DFT results

Within r2SCAN, Br$_{2}$Li$_{4}$O in I4/mmm (ε_[110] = +1.5%, uniaxial) is found to have a volume of 15.1 Å³ per atom.